Relaxed structures from a DFT study of B on Be's site next to interstitial H in BeO (P63mc)

They can include metastable forms and reference structures, such as a clean host or a free molecule. Learned potentials proposed many of the starting structures, and made any amorphous part.

A periodic cell (BBe111HO112, charge +2), relaxed in r2SCAN:
225
Lattice="-1.3454 -11.6516 4.3706 -9.4179 -6.9909 -4.3706 9.4179 2.3303 -8.7412" pbc="T T T"
O -1.375 -5.42 -11.556
O 2.688 -3.106 -11.459
O -0.004 -7.771 -11.444
O 1.346 -5.432 -11.443
Be 0.034 -6.235 -10.904
Be 1.354 -3.869 -10.9
O -1.357 -13.237 -9.271
O -0.004 -10.882 -9.273
O -1.346 -8.549 -9.269
O 1.344 -8.545 -9.27
O -2.687 -6.21 -9.291
O -0.01 -6.21 -9.292
O 2.691 -6.214 -9.271
O 1.346 -3.88 -9.267
O 4.041 -3.878 -9.276
O 5.404 -1.529 -9.274
Be -1.312 -14.756 -8.712
Be -0.001 -12.431 -8.737
Be -1.347 -10.107 -8.732
Be 1.34 -10.103 -8.735
Be -2.688 -7.773 -8.734
Be -0.002 -7.775 -8.734
Be 2.689 -7.768 -8.735
Be -1.349 -5.439 -8.736
Be 1.349 -5.437 -8.739
Be 4.038 -5.432 -8.738
Be 0.002 -3.104 -8.738
Be 2.7 -3.104 -8.741
Be 5.385 -3.106 -8.74
Be 4.043 -0.772 -8.74
Be 6.742 -0.807 -8.714
O -1.347 -14.761 -7.084
O -2.691 -12.43 -7.085
O -0.001 -12.431 -7.088
O 2.694 -12.427 -7.088
O -4.037 -10.099 -7.09
O -1.345 -10.1 -7.086
O 1.351 -10.101 -7.086
O 4.056 -10.103 -7.078
O -5.387 -7.77 -7.091
O -2.693 -7.768 -7.093
O 0.001 -7.768 -7.093
O 2.697 -7.773 -7.087
O 5.396 -7.783 -7.077
O -4.039 -5.439 -7.093
O -1.347 -5.442 -7.099
O 1.345 -5.444 -7.098
O 4.042 -5.444 -7.088
O 6.727 -5.442 -7.088
O -0.002 -3.104 -7.076
O 2.697 -3.111 -7.095
O 5.385 -3.107 -7.092
O 8.071 -3.106 -7.09
O 4.042 -0.775 -7.094
O 6.731 -0.774 -7.088
Be 1.347 -13.201 -6.553
Be -5.38 -10.873 -6.558
Be -2.691 -10.872 -6.552
Be 0.001 -10.874 -6.554
Be 2.692 -10.877 -6.557
Be -4.036 -8.547 -6.556
Be -1.347 -8.546 -6.555
Be 1.344 -8.546 -6.555
Be 4.033 -8.543 -6.555
Be -5.381 -6.215 -6.557
Be -2.695 -6.219 -6.556
Be -0.001 -6.22 -6.557
Be 2.694 -6.219 -6.558
Be 5.386 -6.215 -6.555
Be -1.361 -3.896 -6.575
Be 1.36 -3.897 -6.576
Be 4.044 -3.89 -6.558
Be 6.726 -3.889 -6.552
Be 2.706 -1.562 -6.575
Be 5.376 -1.563 -6.551
Be -2.699 -15.481 -6.537
Be -4.041 -13.188 -6.547
Be -1.344 -13.191 -6.547
Be 8.065 -1.57 -6.529
Be 6.677 0.756 -6.539
O -5.385 -15.532 -4.904
O -2.692 -15.539 -4.916
O -6.732 -13.196 -4.906
O -4.038 -13.201 -4.9
O -1.345 -13.205 -4.897
O 1.353 -13.2 -4.901
O -5.395 -10.867 -4.907
O -2.694 -10.876 -4.9
O 0.005 -10.877 -4.901
O 2.717 -10.87 -4.904
O -6.761 -8.536 -4.907
O -4.046 -8.545 -4.907
O -1.349 -8.545 -4.907
O 1.345 -8.545 -4.905
O 4.034 -8.544 -4.897
O -5.386 -6.215 -4.905
O -2.697 -6.22 -4.907
O -0.001 -6.216 -4.907
O 2.695 -6.22 -4.906
O 5.392 -6.239 -4.901
O -1.362 -3.902 -4.924
O 1.36 -3.903 -4.927
O 4.044 -3.891 -4.907
O 6.729 -3.895 -4.903
O 2.716 -1.558 -4.925
O 5.39 -1.556 -4.906
O 5.497 -10.798 -4.85
O 6.718 -8.682 -4.849
Be -5.384 -17.083 -4.367
Be -6.731 -14.75 -4.368
Be -4.046 -14.755 -4.372
Be -5.388 -12.421 -4.372
Be -2.692 -12.424 -4.371
Be 0.004 -12.426 -4.372
Be -6.731 -10.096 -4.364
Be -4.042 -10.096 -4.374
Be -1.346 -10.095 -4.377
Be 1.345 -10.094 -4.374
Be -5.374 -7.764 -4.371
Be -2.695 -7.773 -4.372
Be -0.005 -7.772 -4.372
Be 2.676 -7.763 -4.367
Be -1.356 -5.462 -4.374
Be 1.352 -5.458 -4.373
Be -4.037 -5.44 -4.37
Be 4.037 -5.44 -4.369
Be 6.727 -5.442 -4.362
Be 0 -3.236 -4.447
Be 2.707 -3.117 -4.381
Be 5.388 -3.113 -4.367
Be 4.059 -0.776 -4.37
Be 4.002 -10.064 -4.346
B 6.644 -10.05 -4.283
Be 5.335 -7.754 -4.344
Be -7.993 -7.705 -4.304
Be 0.027 -1.569 -3.093
O 0 -3.118 -2.775
O 1.355 -0.772 -2.775
O -8.078 -17.09 -2.721
O -6.731 -14.757 -2.718
O -4.041 -14.761 -2.727
O -8.076 -12.426 -2.72
O -5.386 -12.425 -2.722
O -2.685 -12.432 -2.7
O -0.003 -12.432 -2.703
O -6.733 -10.095 -2.717
O -4.042 -10.096 -2.723
O -1.347 -10.093 -2.725
O 1.348 -10.095 -2.725
O 4.031 -10.094 -2.718
O -5.386 -7.766 -2.722
O -2.694 -7.766 -2.72
O -0.002 -7.765 -2.72
O 2.689 -7.764 -2.719
O 5.376 -7.763 -2.715
O -4.035 -5.431 -2.718
O -1.347 -5.432 -2.722
O 1.344 -5.431 -2.721
O 4.035 -5.435 -2.72
O -2.682 -3.093 -2.713
O 2.685 -3.104 -2.728
Be -8.075 -15.532 -2.184
Be -5.389 -15.538 -2.188
Be -9.42 -13.21 -2.181
Be -6.731 -13.206 -2.185
Be -4.053 -13.211 -2.207
Be -1.343 -13.207 -2.219
Be -8.06 -10.887 -2.166
Be -5.382 -10.874 -2.187
Be -2.694 -10.857 -2.208
Be 0 -10.857 -2.207
Be 2.678 -10.876 -2.182
Be -6.71 -8.55 -2.167
Be -4.036 -8.541 -2.187
Be -1.347 -8.538 -2.189
Be 1.341 -8.538 -2.186
Be 4.021 -8.535 -2.17
Be -5.378 -6.211 -2.184
Be -2.694 -6.216 -2.186
Be -0.001 -6.215 -2.187
Be 2.689 -6.21 -2.184
Be -4.039 -3.883 -2.187
Be -1.349 -3.89 -2.197
Be 1.352 -3.882 -2.195
Be 2.693 -1.561 -2.195
H -0.183 -1.446 -1.305
O 0.008 -10.852 -0.552
O -9.421 -17.874 -0.534
O -8.076 -15.537 -0.533
O -5.385 -15.536 -0.534
O -6.732 -13.204 -0.531
O -4.054 -13.209 -0.55
O -5.382 -10.875 -0.53
O -2.697 -10.858 -0.549
O 2.693 -10.874 -0.535
O -4.039 -8.542 -0.532
O -1.347 -8.542 -0.533
O 1.346 -8.537 -0.535
O -2.691 -6.212 -0.534
O -0.002 -6.21 -0.534
O -1.339 -3.877 -0.536
O 1.321 -3.859 -0.537
O -1.341 -13.208 -0.43
O -0.125 -1.481 -0.343
Be -2.781 -12.377 -0.091
Be 0.112 -12.365 -0.076
Be -8.057 -17.075 0.004
Be -6.731 -14.758 0.001
Be -4.049 -14.768 -0.011
Be -5.402 -12.426 -0.004
Be -4.049 -10.082 -0.004
Be -1.345 -10.082 -0.011
Be 1.359 -10.077 -0.002
Be -2.693 -7.766 0
Be -0.001 -7.766 0.001
Be -1.349 -5.458 0.003
Be 1.344 -5.445 0.001
Be -0.014 -3.208 0.066
O -2.678 -12.436 1.601
O -1.354 -10.113 1.659
O -0.006 -7.772 1.654
Be -4.022 -13.203 2.143
Be -2.686 -10.889 2.144
Be 0.003 -10.869 2.174
Be -1.348 -8.543 2.186

A periodic cell (BBe111HO112), relaxed in r2SCAN:
225
Lattice="-1.3454 -11.6516 4.3706 -9.4179 -6.9909 -4.3706 9.4179 2.3303 -8.7412" pbc="T T T"
O -0.003 -7.767 -11.457
O -1.345 -5.438 -11.46
O 1.343 -5.438 -11.459
O 2.689 -3.106 -11.461
Be -0.001 -6.214 -10.925
Be 1.347 -3.885 -10.925
O -1.339 -13.205 -9.279
O 0.002 -10.877 -9.28
O -1.351 -8.549 -9.284
O 1.344 -8.547 -9.276
O -2.69 -6.216 -9.276
O -0.001 -6.217 -9.276
O 2.692 -6.215 -9.273
O 1.347 -3.888 -9.273
O 4.037 -3.88 -9.28
O 5.377 -1.546 -9.277
Be 4.044 -5.434 -8.753
Be -1.345 -14.758 -8.741
Be 0.002 -12.429 -8.74
Be -1.347 -10.101 -8.741
Be 1.343 -10.1 -8.743
Be -2.693 -7.769 -8.739
Be -0.011 -7.775 -8.749
Be 2.688 -7.77 -8.741
Be -4.033 -5.445 -8.732
Be -1.347 -5.442 -8.741
Be 1.344 -5.441 -8.741
Be 0.002 -3.113 -8.737
Be 2.691 -3.109 -8.741
Be 5.38 -3.103 -8.745
Be 6.722 -0.772 -8.741
O -1.341 -14.762 -7.091
O -2.688 -12.435 -7.093
O 0 -12.433 -7.091
O 2.688 -12.425 -7.087
O -4.036 -10.097 -7.092
O -1.35 -10.115 -7.105
O 1.338 -10.097 -7.089
O 4.031 -10.095 -7.086
O -5.389 -7.763 -7.094
O -2.708 -7.765 -7.104
O -0.018 -7.779 -7.109
O 2.678 -7.77 -7.087
O 5.376 -7.766 -7.091
O -4.04 -5.439 -7.086
O -1.347 -5.446 -7.087
O 1.339 -5.449 -7.086
O 4.053 -5.428 -7.113
O 6.735 -5.437 -7.103
O 0.002 -3.116 -7.084
O 2.69 -3.112 -7.088
O 5.385 -3.103 -7.097
O 8.074 -3.107 -7.094
O 4.033 -0.776 -7.092
O 6.727 -0.777 -7.094
Be -2.681 -15.538 -6.553
Be -4.028 -13.208 -6.551
Be -1.345 -13.209 -6.554
Be 1.343 -13.205 -6.554
Be -5.378 -10.868 -6.552
Be -2.692 -10.88 -6.553
Be -0.013 -10.878 -6.557
Be 2.683 -10.87 -6.554
Be -4.042 -8.544 -6.552
Be 1.307 -8.543 -6.589
Be 4.028 -8.54 -6.553
Be -0.016 -6.25 -6.588
Be -5.385 -6.215 -6.553
Be -2.699 -6.227 -6.554
Be 2.714 -6.202 -6.581
Be 5.39 -6.21 -6.564
Be 1.345 -3.894 -6.552
Be 4.043 -3.879 -6.561
Be 6.729 -3.884 -6.56
Be 2.687 -1.556 -6.556
Be 5.381 -1.552 -6.558
Be 8.07 -1.555 -6.556
Be 6.73 0.772 -6.554
Be -1.374 -8.562 -6.519
Be -1.342 -3.895 -6.55
O 2.782 -6.162 -4.96
O -5.369 -15.545 -4.884
O -2.687 -15.541 -4.9
O -6.722 -13.204 -4.884
O -4.04 -13.218 -4.9
O -1.348 -13.217 -4.903
O 1.343 -13.206 -4.903
O -5.392 -10.88 -4.902
O -2.715 -10.909 -4.907
O -0.014 -10.889 -4.908
O 2.671 -10.857 -4.901
O 5.373 -10.869 -4.904
O -1.468 -8.616 -4.949
O -6.74 -8.541 -4.903
O -4.077 -8.549 -4.908
O 1.265 -8.541 -4.917
O 4.026 -8.534 -4.898
O 6.726 -8.543 -4.907
O -0.036 -6.286 -4.916
O -5.391 -6.213 -4.904
O -2.709 -6.22 -4.906
O 5.406 -6.21 -4.91
O -1.338 -3.909 -4.897
O 1.349 -3.898 -4.896
O 4.05 -3.866 -4.908
O 6.729 -3.884 -4.912
O 2.687 -1.554 -4.906
O 5.38 -1.549 -4.911
Be -6.715 -14.76 -4.358
Be -4.029 -14.765 -4.358
Be -5.375 -12.427 -4.359
Be -2.696 -12.438 -4.369
Be -0.01 -12.434 -4.371
Be 2.683 -12.423 -4.372
Be -6.727 -10.091 -4.361
Be -4.041 -10.101 -4.377
Be -1.372 -10.08 -4.396
Be 1.302 -10.115 -4.365
Be 4.027 -10.091 -4.364
Be 6.722 -10.095 -4.369
Be -8.078 -7.765 -4.369
Be -5.392 -7.769 -4.37
Be -2.687 -7.801 -4.397
Be 5.389 -7.763 -4.369
Be -1.38 -5.467 -4.364
Be -4.044 -5.444 -4.371
Be 4.081 -5.412 -4.381
Be 6.74 -5.435 -4.371
Be -2.689 -3.115 -4.368
Be 0.002 -3.117 -4.362
Be 2.698 -3.103 -4.367
Be 5.39 -3.098 -4.371
Be 1.342 -0.779 -4.37
Be 4.035 -0.777 -4.37
Be 2.72 -7.714 -4.344
Be 1.407 -5.44 -4.344
B 0.537 -7.459 -4.167
H 1.459 -6.927 -3.754
O 0.004 -7.766 -2.781
O -8.076 -17.087 -2.72
O -6.725 -14.76 -2.714
O -4.031 -14.765 -2.708
O -8.071 -12.428 -2.716
O -5.378 -12.43 -2.711
O -2.691 -12.437 -2.715
O -0.002 -12.432 -2.718
O -6.726 -10.097 -2.713
O -4.038 -10.101 -2.721
O -1.351 -10.108 -2.726
O 1.343 -10.093 -2.718
O 4.041 -10.105 -2.715
O -5.387 -7.766 -2.717
O -2.699 -7.767 -2.727
O 2.754 -7.788 -2.659
O 5.397 -7.771 -2.716
O -4.037 -5.436 -2.72
O -1.34 -5.44 -2.717
O 1.36 -5.373 -2.659
O 4.046 -5.434 -2.719
O -2.691 -3.107 -2.718
O -0.003 -3.097 -2.713
O 2.696 -3.093 -2.716
O 1.34 -0.772 -2.72
Be -8.072 -15.536 -2.183
Be -5.38 -15.54 -2.179
Be -9.417 -13.205 -2.184
Be -6.725 -13.205 -2.18
Be -4.034 -13.21 -2.178
Be -1.347 -13.212 -2.182
Be -8.073 -10.873 -2.183
Be -5.38 -10.875 -2.182
Be -2.693 -10.88 -2.191
Be -0.011 -10.878 -2.188
Be 2.695 -10.88 -2.184
Be -1.369 -8.559 -2.242
Be 4.074 -8.56 -2.158
Be -6.728 -8.543 -2.183
Be -4.039 -8.546 -2.194
Be -5.384 -6.213 -2.188
Be -2.697 -6.221 -2.189
Be -4.039 -3.882 -2.185
Be -1.347 -3.876 -2.183
Be 1.352 -3.844 -2.158
Be -0.006 -1.545 -2.183
Be 2.69 -1.544 -2.183
Be 1.394 -8.569 -2.147
Be 0.004 -6.16 -2.148
Be 2.719 -6.199 -2.145
O -1.334 -8.539 -0.567
O -9.422 -17.864 -0.536
O -8.072 -15.535 -0.534
O -5.382 -15.537 -0.53
O -6.727 -13.206 -0.53
O -4.035 -13.211 -0.528
O -1.347 -13.214 -0.531
O -5.382 -10.876 -0.531
O -2.691 -10.876 -0.536
O -0.001 -10.876 -0.537
O 2.689 -10.874 -0.535
O -4.031 -8.546 -0.543
O 1.347 -8.544 -0.53
O -2.691 -6.211 -0.539
O 0.001 -6.213 -0.531
O -1.348 -3.882 -0.534
O 1.342 -3.869 -0.514
O -0.008 -1.549 -0.532
Be -8.076 -17.088 0
Be -6.727 -14.759 0.003
Be -5.382 -12.43 0.004
Be -2.691 -12.43 0.001
Be -4.036 -10.098 -0.002
Be -1.346 -10.094 -0.012
Be 1.343 -10.106 0.006
Be -2.685 -7.768 -0.015
Be -0.003 -7.77 0.002
Be -1.352 -5.433 0.004
Be 1.351 -5.427 0.012
Be -0.005 -3.1 0.009
O -1.348 -10.093 1.643
O 0.001 -7.768 1.646
O -2.696 -12.424 1.652
Be -4.041 -13.201 2.187
Be -2.694 -10.871 2.182
Be -0.005 -10.872 2.184
Be -1.344 -8.544 2.183

A periodic cell (BBe111HO112, charge -2), relaxed in r2SCAN:
225
Lattice="-1.3454 -11.6516 4.3706 -9.4179 -6.9909 -4.3706 9.4179 2.3303 -8.7412" pbc="T T T"
O -0.013 -7.78 -11.461
O -1.341 -5.446 -11.455
O 1.309 -5.441 -11.454
O 2.678 -3.093 -11.454
Be -0.014 -6.225 -10.923
Be 1.346 -3.88 -10.922
O -1.347 -13.21 -9.262
O -0.009 -10.878 -9.276
O -1.348 -8.552 -9.28
O 1.334 -8.552 -9.28
O -2.686 -6.221 -9.278
O -0.004 -6.219 -9.277
O 2.671 -6.22 -9.275
O 1.347 -3.878 -9.276
O 4.033 -3.887 -9.278
O 5.385 -1.56 -9.271
Be 5.39 -3.123 -8.754
Be -1.344 -14.763 -8.729
Be -0.003 -12.428 -8.731
Be -1.348 -10.097 -8.731
Be 1.337 -10.105 -8.743
Be -2.688 -7.769 -8.737
Be -0.007 -7.772 -8.738
Be 2.681 -7.77 -8.744
Be -1.347 -5.433 -8.748
Be 1.342 -5.432 -8.743
Be 4.025 -5.443 -8.746
Be 2.694 -3.097 -8.738
Be 4.04 -0.774 -8.734
Be 6.73 -0.793 -8.744
Be 8.069 1.543 -8.731
O -1.327 -14.752 -7.082
O -2.675 -12.415 -7.085
O -0.002 -12.416 -7.081
O 2.68 -12.411 -7.092
O -4.024 -10.087 -7.101
O -1.344 -10.084 -7.08
O 1.341 -10.104 -7.106
O 4.035 -10.1 -7.096
O -5.38 -7.755 -7.095
O -2.686 -7.761 -7.091
O 0 -7.761 -7.099
O 2.698 -7.763 -7.11
O 5.38 -7.772 -7.083
O -4.042 -5.434 -7.096
O -1.351 -5.423 -7.116
O 1.352 -5.424 -7.11
O 4.036 -5.438 -7.094
O 6.717 -5.449 -7.081
O -0.001 -3.103 -7.089
O 2.698 -3.104 -7.094
O 5.388 -3.116 -7.096
O 8.07 -3.124 -7.102
O 4.053 -0.785 -7.089
O 6.734 -0.79 -7.093
Be -2.664 -15.533 -6.551
Be -4.026 -13.2 -6.56
Be -5.371 -10.861 -6.558
Be 2.687 -10.869 -6.557
Be -4.038 -8.541 -6.563
Be 1.361 -8.547 -6.572
Be -2.69 -6.201 -6.564
Be 0.001 -6.19 -6.581
Be 2.688 -6.212 -6.552
Be -1.344 -3.877 -6.558
Be 1.35 -3.872 -6.557
Be 4.035 -3.883 -6.56
Be 6.726 -3.897 -6.562
Be 5.381 -1.56 -6.56
Be 8.066 -1.572 -6.562
Be 2.675 -1.527 -6.56
Be 6.731 0.77 -6.557
Be -1.34 -13.194 -6.542
Be 1.341 -13.192 -6.545
Be -2.688 -10.862 -6.545
Be -0.005 -10.86 -6.532
Be -1.34 -8.527 -6.515
Be 4.033 -8.545 -6.547
Be -5.374 -6.214 -6.543
Be 5.376 -6.218 -6.549
O 1.398 -8.573 -4.982
O 0.002 -6.147 -4.983
O -5.353 -15.542 -4.897
O -2.676 -15.533 -4.903
O -6.724 -13.206 -4.909
O -4.036 -13.203 -4.905
O -1.348 -13.195 -4.896
O 1.345 -13.195 -4.9
O -5.394 -10.876 -4.905
O -2.703 -10.865 -4.9
O -0.014 -10.854 -4.888
O 2.709 -10.888 -4.921
O 5.389 -10.89 -4.904
O -4.073 -8.563 -4.946
O 4.063 -8.557 -4.921
O 6.73 -8.558 -4.886
O -6.741 -8.548 -4.901
O -1.337 -8.512 -4.865
O -5.382 -6.215 -4.894
O -2.694 -6.177 -4.946
O 2.695 -6.197 -4.92
O 5.386 -6.217 -4.9
O -1.35 -3.869 -4.91
O 1.354 -3.86 -4.915
O 4.044 -3.879 -4.912
O 6.731 -3.886 -4.906
O 2.701 -1.556 -4.903
O 5.387 -1.555 -4.907
Be -5.381 -17.085 -4.376
Be -6.717 -14.766 -4.402
Be -4.031 -14.758 -4.373
Be -1.341 -14.746 -4.362
Be -5.392 -12.432 -4.38
Be -2.697 -12.419 -4.361
Be -6.737 -10.103 -4.368
Be -4.052 -10.09 -4.369
Be 1.367 -10.085 -4.377
Be 4.042 -10.095 -4.369
Be -8.08 -7.778 -4.359
Be -5.39 -7.773 -4.356
Be 5.381 -7.774 -4.353
Be -2.74 -7.737 -4.353
Be 0.103 -7.705 -4.402
Be -6.724 -5.438 -4.359
Be -4.033 -5.433 -4.359
Be -1.34 -5.442 -4.391
Be 1.355 -5.427 -4.359
Be 4.035 -5.437 -4.362
Be 6.726 -5.438 -4.362
Be -2.697 -3.115 -4.37
Be 0.001 -3.108 -4.373
Be 2.699 -3.1 -4.373
Be 5.384 -3.107 -4.373
Be 1.352 -0.804 -4.357
Be 4.037 -0.771 -4.376
Be -0.003 -12.399 -4.324
Be -1.371 -10.054 -4.327
Be 2.697 -7.762 -4.309
O 0.554 -7.462 -2.983
O -3.078 -7.596 -2.863
O 1.426 -10.135 -2.77
O 2.941 -7.685 -2.76
O -8.071 -17.1 -2.682
O -6.725 -14.76 -2.713
O -4.04 -14.763 -2.72
O -8.086 -12.443 -2.727
O -5.398 -12.435 -2.721
O -2.723 -12.449 -2.712
O -0.003 -12.441 -2.709
O -1.492 -10.182 -2.679
O -6.76 -10.11 -2.717
O -4.097 -10.104 -2.717
O 4.073 -10.106 -2.724
O -5.503 -7.768 -2.716
O 5.462 -7.763 -2.714
O -4.081 -5.364 -2.717
O -1.339 -5.45 -2.745
O 4.081 -5.391 -2.723
O 1.42 -5.303 -2.72
O -2.692 -3.107 -2.72
O -0.004 -3.097 -2.718
O 2.715 -3.068 -2.72
O 1.343 -0.794 -2.694
H -1.331 -8.001 -2.367
Be 0.092 -6.203 -2.253
Be -8.07 -15.539 -2.182
Be -5.387 -15.536 -2.188
Be -9.427 -13.22 -2.19
Be -6.737 -13.215 -2.194
Be -4.052 -13.219 -2.186
Be -1.332 -13.18 -2.183
Be -8.09 -10.892 -2.191
Be -5.413 -10.88 -2.188
Be -2.778 -10.905 -2.155
Be 2.711 -10.859 -2.196
Be -6.776 -8.552 -2.18
Be -4.107 -8.517 -2.214
Be 4.079 -8.527 -2.193
Be -5.392 -6.21 -2.195
Be -2.729 -6.236 -2.227
Be 2.718 -6.23 -2.22
Be -4.049 -3.865 -2.182
Be -1.343 -3.91 -2.2
Be 1.37 -3.837 -2.181
Be -0.007 -1.562 -2.175
Be 2.701 -1.543 -2.177
Be 0.007 -10.602 -2.079
Be 0.883 -8.702 -2.094
B -0.941 -8.943 -1.866
O 0 -6.259 -0.556
O -9.414 -17.875 -0.51
O -8.077 -15.535 -0.525
O -5.391 -15.529 -0.539
O -6.738 -13.207 -0.539
O -4.054 -13.217 -0.532
O -1.353 -13.209 -0.523
O -5.4 -10.884 -0.535
O -2.726 -10.917 -0.497
O 2.698 -10.876 -0.532
O -4.067 -8.561 -0.538
O 1.376 -8.558 -0.462
O -2.691 -6.25 -0.548
O -1.346 -3.908 -0.542
O 1.338 -3.882 -0.525
O -0.008 -1.564 -0.525
O 0.007 -10.925 -0.438
O -1.396 -8.691 -0.378
Be -6.731 -14.758 0.002
Be -2.707 -12.455 0.012
Be -5.393 -12.434 0
Be -4.053 -10.107 0.007
Be 1.352 -10.103 0.037
Be -2.716 -7.809 -0.019
Be 0.008 -7.819 0.007
Be -1.341 -5.479 -0.033
Be 1.34 -5.462 -0.025
Be -0.008 -3.123 -0.002
Be -1.36 -10.202 0.108
O -2.7 -12.44 1.665
O -1.354 -10.142 1.726
O -0.009 -7.781 1.672
Be -4.041 -13.215 2.19
Be -2.708 -10.894 2.218
Be 0.007 -10.897 2.217
Be -1.355 -8.56 2.196
